First-principles data

With PBE0-D3(BJ) on r²SCAN+rVV10 geometries, we obtain for the reaction Si-O + CH3OH → Si-OCH3 + H-O of one molecule with one Si-O bond in organosilicate glass (SiCOH) with CH2 as a quarter of its bridges (modelled as Si32C16O48H32) (mean over 3 typical bonds) (remark: barely checked against measurements; the glass is a bond-switching model; probably about 0.2 eV too low, to judge by coupled cluster on molecules; a higher saddle may lie on the way; at some sites a higher saddle may lie on the way) a TS energy (relative to the isolated molecule and bare glass) of 1.85 eV and a ΔE‡ relative to the molecule's lowest minimum beside the bond of 2.42 eV.
Calculations on the S-vacancy pair (S_O–Va_O) in monoclinic HfO₂ (charge -1, spin 1/2, on the O site with 3 Hf at a mean 2.08 Å and the O site with 3 Hf at a mean 2.08 Å, about C1 symmetry, nucleus: Hf with 7 O at 2.05 to 2.24 Å, 3.49 Å from the atom with the most spin) with r²SCAN on HSE06 geometries (remark: hardly checked against measurements for such a metal; this charge is never the stable one; the orbital term is left out, and may be large; the isotropic part lacks core polarization) yield a ¹⁷⁷Hf isotropic hyperfine parameter a_iso of 10.9 MHz and an axial part (A∥ − A_iso)/2 of the ¹⁷⁷Hf hyperfine tensor of -0.34 MHz.
Calculations on the surface step NH₃* + Cl* → NH₂* + HCl* on the Al/Cu-terminated (101) surface of θ-CuAl₂ with RPBE//rev-vdW-DF2 yield a barrier height from the separately adsorbed reactants of 1.37 eV.
Calculations on the elementary step *CH₃CH(CH₃)OH → *CH₃CH(CH₂)OH + *H on Ru(0001) in the presence of 1.9 adsorbed MeCp per nm² (slab area 1.59 × 10⁻¹⁴ cm² per cell) with optB88-vdW//rev-vdW-DF2 (remark: the same calculation in rev-vdW-DF2 missed its lab check on clean surfaces' barriers; the clean surface's cell may differ in width) yield a ΔΔE_TS (covered − clean, each vs. gas phase) of 0.22 eV.
With DFT-PBEsol, we obtain for diffusion of the pair of substitutional Sn and a vacancy on Si sites in bulk C11b WSi2 (remark: not checked against measurements) an energy barrier for migration of 0.94 eV.
Calculations on tetragonal (P42/nmc) HfO₂ co-doped with 3.12 at.% Ba and 3.12 at.% Mo (cation basis) (zero external stress, random alloy modelled by one Hf₃₀BaMoO₆₄ SQS) with DFT (LDA) (remark: not checked against measurements; the tetragonal cell is distorted, and is tetragonal only on average) yield an average ion-clamped dielectric constant ε∞ of 5.26.
Calculations on the reaction Si-O + HCl → Si-Cl + H-O of one molecule with one Si-O bond in amorphous SiO2 of low density (at one 1.63 Å bond picked as typical, with the attacked Si bonded to 4 O, and the leaving O to 2 Si at an angle of 127° to the bond) with r²SCAN+rVV10 (remark: the glass is a bond-switching model) yield a theoretical gamma-point energy gap of the simulation cell before exposure to the molecule of 6.31 eV, a theoretical zone-center band gap of the supercell with the intact molecule next to the reaction site of 6.12 eV, a theoretical E_LUMO − E_HOMO at Γ for the TS cell of 5.88 eV and a theoretical Γ-point band gap of the product supercell of 6.21 eV.
Calculations on aqueous-phase [Ga(C₉H₆NO)(H₂O)₄]2+ (octahedral, singlet, ligand bound by 1 phenolic O and 1 ring N; ligand, in any protonation state: 8-hydroxyquinolinate) with ωB97M-V/SMD//B3LYP-D4 with no outer waters yield a partial charge on Ga from IAO population analysis of 1.34 e, an intrinsic atomic orbital charge on the 8-hydroxyquinolinate ligand of -0.30 e, a mean net charge per inner-sphere water molecule in the intrinsic atomic orbital basis of 0.24 e and a max q_IAO(H) of 0.454 e.
With DFT-HSE06, we obtain for Nb on Zr's site next to Sr on Zr's site in monoclinic ZrO2 (space group P21/c) (in its lowest form at each charge) (remark: the pair may not be bound; the supercell may bias an open shell's anisotropy; not checked against measurements) a change in charged-state formation energy at EF = VBM, q = -3, hydrostatic ΔV/V = -1.5% of 297 meV, a change in charged-state formation energy at EF = VBM, q = -3, hydrostatic ΔV/V = +1.5% of -264 meV, an E_form(ε_biax = +2%) − E_form(ε_biax = 0), (001) plane, q = -3, EF = EV of -687 meV, a ΔE^f (q = -3, EF = Ev, σ ∥ [100], ε = -1%) of 189 meV and a ΔE^f (q = -3, EF = Ev, σ ∥ [100], ε = +1%) of -191 meV.
With HSE06 ΔSCF on r²SCAN geometries, we obtain for a Ga atom (neighbours O at 1.84, 1.90, 2.01, 2.03 and 2.03 Å; nearest metal Zn at 2.81 Å) in amorphous In-Ga-Zn-O (In:Ga:Zn = 4:1:1) (defect-free quenched configuration #6) (remark: not checked against measurements; a learned potential made the glass) a Ga 2p chemical shift in binding energy, referenced to the average of all Ga sites in the defect-free film of 0.08 eV.
With DFT-PBEsol, we obtain for a single Nb adatom at an A step (with a square microfacet) of Re(0001) an energy at the lower step edge relative to the terrace of -1.168 eV.
Calculations on a Zn atom (bonded to 4 O; 3.52 Å from the defect) at an O vacancy with one H 2.1 Å away (charge -1; as H on metal; the missing O was bonded to 3 Ga; the metals nearest to the vacant site are Ga at 1.5 Å, Ga at 1.7 Å, Ga at 2.5 Å, Ga at 3.5 Å and Zn at 3.5 Å) in amorphous Ga-Zn oxide (Ga:Zn = 5:1) with DFT-r2SCAN (remark: such values missed their lab check; a learned potential made the glass; metals trap two of the electrons) yield a QCC C_Q for Zn-67 of 41.1 MHz and an electric field gradient asymmetry parameter of 0.60.
With PBEsol on rescaled r²SCAN geometries, we obtain for P bound to the Mo vacancy in Mo-Al compound Mo₃Al (space group Pm3̄n, no. 223) (P coordination: 11 Mo + 1 Al, one Al shifted from Al site to Mo site, includes vacancy creation, reference states: gaseous P2 for P, pure element for removed Mo) (remark: not checked against measurements) a solution energy E_sol excluding zero-point energy of -0.49 eV and a solution energy E_sol with r²SCAN ZPE of -0.48 eV.
With DFT-r2SCAN, we obtain for a Ge-for-Au substitution (Ge_Au) in Au-Al compound AuAl₂ (space group Fm3̄m, no. 225) a Ge Bader charge of -2.59 e, a magnetic moment on the Ge atom of 0 μ_B, a defect relaxation volume of 0.8 Å³ and a shortest germanium-aluminum distance of 2.68 Å.
With DFT-r2SCAN, we obtain for V_Al near the interface of coherently strained Al₀.₂₅Ga₀.₇₅N on GaN(0001) (4.2 Å into Al₀.₂₅Ga₀.₇₅N from interface 1, Ga-face (0001) GaN against Al₀.₂₅Ga₀.₇₅N, site bonded to 4 N) (remark: one site in one model; the same calculation in HSE06 missed its lab check) a defect transition level (0/-1) above EV of GaN of 0.99 eV, a defect transition level (-1/-2) above EV of GaN of 1.37 eV and a defect transition level (-2/-3) above EV of GaN of 1.67 eV.
Calculations on Be-substituted BP (F-43m, B-site dopant fraction 6.25%, dopant concentration 2.7×10²¹ cm⁻³) (non-SOC calculation, ordered array of neutral impurities, host at its undoped r2SCAN lattice constants) with DFT-r2SCAN (remark: not checked against measurements) yield an E_VBM − EF of the pure host at equal hole concentration with a homogeneous compensating background charge of 0.550 eV.
Calculations on the recoil ejection of Al(OH) from the surface of hydroxylated α-Al2O3(1-102), with 4.1 terminal OH and 4.1 bridging OH per nm² (COM kick to Al(OH) along the outward normal, 5 Al-O bonds to slab, group's Al at depth 2.26 Å from topmost atom, A_cell = 1.22 nm², T = 0 K) with HSE06 on r²SCAN geometries (remark: not checked against measurements) yield an energy to remove a neutral Al(OH) fragment to infinity without any relaxation of 12.54 eV.
With r²SCAN+rVV10, we obtain for the reaction SnH3* + H* → SnH2* + H2(g) (elimination from an adsorbed fragment; the group's H leaves with the other site's H) at two bonded surface atoms (Ge-SnH3 and Ge-H) on otherwise hydrogen-covered (110) surface of silicon (simulation box cross-sectional area: 1.25 nm2) a ZPE correction to the activation barrier of -0.06 eV.
With LAK on r²SCAN geometries, we obtain for an O atom (bonded to 2 In, 1 Ga and 2 Zn; 3.19 Å from the defect) at an O vacancy with one H 2.6 Å away (charge -1; as H on metal; the missing O was bonded to 3 In and 1 Zn; the metals nearest to the vacant site are In at 1.8 Å, Zn at 2.3 Å, In at 2.3 Å, In at 2.6 Å and Zn at 2.8 Å) in amorphous In-Ga-Zn-O (In:Ga:Zn = 2:1:3) (remark: such values missed their lab check; a learned potential made the glass; it may ionize in a larger cell; metals trap two of the electrons, and in HSE06 such forms are almost never as stable as charge +1) a C_Q(¹⁷O) of 1.29 MHz.
Calculations on MoCp(CO)2(NO) adsorbed on Mo(321) precovered with 6.6 CO per nm² (1.67 nm² cell) with RPBE//rev-vdW-DF2 (remark: the same calculation in rev-vdW-DF2 missed its lab check on clean surfaces) yield a surface binding energy of the adsorbate, Eb (negative if bound) of -1.50 eV.
With LAK on r²SCAN geometries, we obtain for a Ga atom (bonded to 4 O; 3.22 Å from the defect) at an O vacancy (charge +2; the missing O was bonded to 1 In and 2 Ga; nearest metals Ga at 1.7 Å, Ga at 2.3 Å, In at 2.5 Å, Ga at 3.0 Å and Ga at 3.2 Å) in amorphous In-Ga oxide (In:Ga = 1:5) (remark: such values missed their lab check; a learned potential made the glass) a ⁷¹Ga quadrupole coupling constant (C_Q) of -19.6 MHz.
Calculations on a Zn atom (bonded to 4 O at 1.93 to 2.00 Å) in gallium zinc oxide (amorphous, 1 Ga per 5 Zn) (defect-free quenched configuration #4) with r²SCAN with semicore states (remark: such values missed their lab check; a learned potential made the glass) yield a QCC C_Q for Zn-67 of -17.5 MHz.
Calculations on the B-Ti pair (B_Mg–Ti_Mg) in magnesium oxide (MgO) (charge +1, spin 1, about C1 symmetry, nucleus: B with 3 O at 1.39 to 1.40 Å and 3 Mg at 2.40 to 2.46 Å, part of the defect, 3.13 Å from the atom with the most spin) with DFT-HSE06 (remark: in a test radical the isotropic part was over 25% off the all-electron value) yield an isotropic component of the boron-11 hyperfine interaction of 7.35 MHz and a ¹¹B anisotropic hyperfine constant b (A∥ = a + 2b) of 0.85 MHz.
With RPBE, we obtain for an O3≡Si• dangling bond near the SiO₂/Si(001) interface (3.1 Å into the amorphous SiO2 from interface 1, total charge 0, reaction: Si• + HF → Si-F + H) (remark: one path at one site in one model; not checked against measurements) a barrier for the forward reaction of 0.80 eV.